[DFT (r2SCAN)] AcPdSi3 [I4mm]: volume = 19.3 Å³ per atom
[DFT (r2SCAN)] Er4Pt3 [R-3m], (10-11) surface: surface energy per unit area = 1.20 J m⁻²
[r2SCAN+rVV10] K2Au2ZrTe4 [C222]: ρ = 6.19 g cm⁻³, energy above the convex hull of competing phases = 22 meV per atom, cohesive energy = 3.66 eV/atom
[VASP (PBEsol with hybrid band edges)] Nb-doped WSe₂ (10^17.5 cm⁻³) grown at 1025 °C with an anion share of 0.7: base-10 logarithm of the hole concentration per cm³ = 17.05, log10 dopant solubility [cm^-3] = 20.80, chemical-potential supersaturation = -1.48 eV
[r2SCAN+rVV10] YAlF₆ [R-3]: magnetic moment = 0.00 Bohr magnetons per atom
[DFT (r2SCAN)] Mg4Rh3PtAl [I4mm]: ρ = 7.63 g cm⁻³, energy above the convex hull of competing phases = 22 meV per atom, cohesive energy = 4.34 eV/atom, total DOS at the Fermi energy = 0.21 per eV per atom
[DFT (r2SCAN)] Ca3AcCu3Si3 [P21/m], (100) surface: surface energy per unit area = 0.49 J m⁻²
[NEVPT2] LiInSiO4 [Pnma]: vertical excitation energy to the ⁴T2 state of Cr(III) = 1.71 eV, ⁴A2→⁴T1(F) transition energy of Cr³⁺ = 2.71 eV
[hybrid DFT (HSE06)] anti-Ruddlesden-Popper Na₄OI₂: theoretical direct gap Eg^dir = 3.74 eV
[our DFT code (LDA, charged gate)] H|Si2|Cl at +1% strain with 5×10¹² holes per cm²: electric-field-induced band gap shift = -29 meV, VG = -0.753 V, capacitive equivalent thickness = 1.80 nm
[DFT (r2SCAN)] OsAl3 [P63/mmc]: ρ = 7.31 g cm⁻³, energy above the convex hull of competing phases = 5 meV per atom, cohesive energy = 5.24 eV/atom, total DOS at the Fermi energy = 0.24 per eV per atom
[r2SCAN+rVV10] LaIrGe [I4₁md]: ΔEf = -0.92 eV/atom
[DFT (r2SCAN)] Ag₃IBr₂ [Immm]: magnetic moment = 0.00 Bohr magnetons per atom
[r2SCAN solubility by mass action in a pair-diffusion simulation] junction in Si obtained by diffusing P from a 30 nm surface layer at 1×10²¹ cm⁻³ into a substrate with 1×10¹⁸ cm⁻³ B for 0.0086 s at 1250 °C with 0.48 times as many interstitials: active doping level at the surface = 31.6 10¹⁹ cm⁻³
[DFT (r2SCAN)] sodium hexafluoroniobate [R-3]: magnetic moment = 0.00 Bohr magnetons per atom
[our DFT code (r2SCAN)] (Al, Si)-codoped GeO₂ (10^15.3 and 10^17.8 cm⁻³, respectively) grown at 950 °C, an anion share of 1 and a hydrogen partial pressure of 10^0 bar (remark: hydrogen from H2 or its compound with the anion, whichever gives it the lower chemical potential): Fermi level at room temperature = 0.257 eV, acceptor binding energy = 0.112 eV, log10 of the compensating charge density in cm⁻³ = 12.62, log10 dopant solubility [cm^-3] = 20.38, chemical-potential supersaturation = -0.184 eV